* Hf2Nb3Cu2 (I4/mmm): r2SCAN G-modulus 40 GPa, E 111 GPa
* P1 S3 V5 (Cm, No. 8): r2SCAN G-modulus 86 GPa, E 199 GPa
* B15 H2 La3 (I4/mmm, No. 139): r2SCAN G-modulus 108 GPa, E 260 GPa
* Ca1 Cd1 Eu1 Sb2 (Cmc21, No. 36): r2SCAN+rVV10 G-modulus 21 GPa, E 52 GPa
* Zn(NH2)Cl (I4mm): r2SCAN G-modulus 6.5 GPa, E 16.9 GPa
* Al1 Sb1 (Cm, No. 8): r2SCAN+rVV10 G-modulus 28 GPa, E 70 GPa [observed: Al1 Sb1 (F-43m): shear modulus 32.5 GPa (isotropic average); Al1 Sb1 (zincblende, F-43m): Young's modulus 79.4 GPa (isotropic polycrystal average)]
* Lu2CrTaO7 (P4122): r2SCAN+U G-modulus 105 GPa, E 263 GPa
* ZrCuSiAs-type LaMnAsO: r2SCAN G-modulus 43 GPa, E 108 GPa